Simulation summary

Crystal, Symmetry, System, Theory, Remark, Number of surviving Si vacancies, Final N_int + N_off-site + N_antisite, N_repl (same-species replacements), Final PKA distance d_final from its starting site [Å]
Si, Fd-3m, "knocked-on silicon atom, PKA coordinated by 4 Si, 144-atom supercell, 0 K, recoil direction [0.69 1 -0.38], 54° from the direction to a bonded neighbor, impact parameter 1.2 Å with the Si atom 4.3 Å ahead, single trajectory, PKA energy 11.9 eV", r2SCAN molecular dynamics, "from the last frame, without relaxing", 1, 1, 1, 4.8